Calculated properties

At the optB86b-vdW level, ErSeBr in Pmmn (remark: 4f moments left out) shows a net moment of 0.00 μB per atom.